At the r2SCAN+rVV10 level, Ba-doped antipolar orthorhombic Pbca ZrO₂ with 6.25% Ba on the cation sites and 3.12% charge-compensating O vacancies on the O sites (in-plane lattice fixed to the polar phase's (111) plane at +2% biaxial strain, most stable orientation of this phase, one Zr₃₀Ba₂O₆₂ special quasirandom structure) shows a Q_Bader(Ba), mean of 1.55 e, a Q_Bader(Zr), mean of 2.68 e and a Q_Bader(O), mean of -1.35 e.